Calculated properties

gas-phase reaction SnMe3(OtBu) → SnMe3(OH) + Me2C=CH2
functional: transition-state theory on ωB97M(2)//PBE0-D3(BJ)
remark: not checked against measurements
log10 of the high-pressure rate constant in s⁻¹ (200 °C): -13.9
log10 of the high-pressure rate constant in s⁻¹ (300 °C): -9.1
log10 of the high-pressure rate constant in s⁻¹ (400 °C): -5.7

a-MoO3 surface (4.1 OH nm⁻²) representing the native oxide of molybdenum, reaction C3H9OSi* + H2 → C3H10OSi + H* at a full inhibitor layer of (dimethylamino)trimethylsilane (bound by SiMe3(NMe2) + H* → SiC3H9* + C2H7N; 2.7 per nm²), 1.46 nm² cell, gas at 10 Pa
functional: transition-state theory on optB88-vdW//r2SCAN+rVV10
remark: r2SCAN+rVV10 missed its lab check on layers' densities and losses; a higher saddle may lie on the way; one patch of a glass that a learned potential made
Arrhenius activation energy of the reaction from the adsorbed state (250 °C): 1.29 eV
log10 of the rate constant of the reaction from the adsorbed state in s⁻¹ (250 °C): -1.2
log10 of the reverse rate constant in s⁻¹ (250 °C): 7.8
log10 of the reaction probability per collision (250 °C): -15.4

amorphous silicon oxycarbide with 9% C and no H (modelled as Si42C10O64), reaction Si-O + HCl → Si-Cl + H-O of one molecule with one Si-O bond, mean over 3 typical bonds
functional: r2SCAN+rVV10
remark: this method missed its lab check on reaction energies; the glass is a bond-switching model; at some sites the attacked bond doesn't fully break
reaction energy (from the free gas and the empty glass, negative if favourable): 0.90 eV

Cl substituting for Si at the coincidence interface of B20 CoSi(001) with bcc Ta(110), one solute atom per 1.15 nm², matched at 6:15 surface cells, rotated by 1°, Ta strained by 2.7% and -3.2%
functional: r2SCAN
remark: this method missed its lab check; an idealized interface, with no sites tried inside the Ta; the host has moments that may be an artifact; the interface was relaxed in a higher electronic state; the conductor would break within itself first
Rice-Wang change in the work of separation per solute atom (negative if embrittling) (solute on the CoSi fracture surface): -2.64 eV
change in the work of separation per area (solute on the CoSi fracture surface): -0.37 J/m²

AlN(10-10) with NH2 and H coadsorbed one per site on all first-layer Al and N atoms respectively, band of the rock of CH2 bonded to C and N (mixed with the rock of CH3 bonded to C; the lower in wavenumber of 2 such; one mode per cell) at the reacting site after the step N-H* + Hf(NEtMe)4 → N-Hf(NEtMe)3* + HNEtMe, 0.9 nm² cell
functional: r2SCAN+rVV10
remark: noisy force constants; the product may have lower forms
share of the named motion in the band: 39 %

clean Pt(111), one impact of a neutral 14.3 eV Xe atom, incident at 45° from the normal, on a line that passes 0.44 Å from Pt at the top and 1.89 Å from Pt at the top, slab at 0 K
functional: PBEsol molecular dynamics
remark: not checked against measurements; one trajectory, not a mean
greatest depth of the Xe (below the host's highest atom, negative above it): -1.56 Å
greatest recoil energy of any of the slab's atoms: 6.29 eV

beta-Si3N4, cerium-for-silicon substitution
functional: G0W0 from r2SCAN + r2SCAN relaxation energies
remark: less sure for a partly filled d or f shell; the host's gap may be too narrow; not converged with the cell's size; not checked against measurements
transition level above valence band (0/-1): 3.35 eV

gas-phase addition reaction of WO2Cl2 with NH3 giving W(NH2O)(OH)Cl2
functional: ωB97M-V on a saddle from the learned potential OrbMol-v2
remark: not checked against measurements; DFT didn't confirm this saddle; strong spin-orbit coupling is left out
transition-state electronic energy relative to the separated reactants (singlet path, step 1 of 2): 367.1 kJ/mol

a-In-Zn-O (cation ratio In:Zn = 1:1), O atom (bonded to 1 In and 3 Zn; 2.95 Å from the defect) at interstitial H (charge -1; as a hydroxyl; nearest metals Zn at 2.4 Å, Zn at 2.4 Å, Zn at 2.5 Å, In at 2.7 Å and In at 3.0 Å)
functional: r2SCAN
remark: such values missed their lab check; a learned potential made the glass; it may ionize in a larger cell; metals trap two of the electrons, and in HSE06 such forms are almost never as stable as charge +1
quadrupole coupling C_Q of ¹⁷O: 2.92 MHz
field-gradient asymmetry η: 0.24

amorphous form of InGaZnO4, O atom (bonded to 2 In and 1 Ga; 3.01 Å from the defect) at an O vacancy holding one H (charge +1; as H on metal; the missing O was bonded to 3 In and 1 Ga; nearest metals In at 2.2 Å, Ga at 2.3 Å, In at 2.3 Å, In at 2.7 Å and Ga at 3.6 Å)
functional: r2SCAN
remark: not checked against measurements; a learned potential made the glass; without the cell's charged background, about 0.2 eV higher per unit of positive charge; with the core hole its sign may differ
initial-state O 1s binding-energy shift (relative to its element's mean in the defect-free film): -0.35 eV
initial-state O 1s binding-energy shift (relative to the same atom without the defect): -0.01 eV

Ir (Fm-3m), Ir-site Sb impurity at the 60° dislocation (b = 1/2⟨110⟩), Burgers vector 1/2⟨110⟩, line along ⟨110⟩, glide plane (111), one defect per 8.1 Å of line
functional: RPBE on PBEsol geometries
remark: the same calculation in r2SCAN missed its lab check in other metals
binding energy to the dislocation (positive if they attract): 1.12 eV

gas-phase reaction BiCl2Br → BiCl2 + Br
functional: PBE0-D3(BJ)
Bi-Br distance to the leaving ligand in the reactant: 2.572 Å
total Wiberg-Mayer bond order to the leaving ligand: 0.91
relaxed force constant of the bond that breaks: 171 N/m
Bader charge on the leaving ligand in the reactant: -0.45 e
electronic dissociation energy to unrelaxed fragments: 287 kJ/mol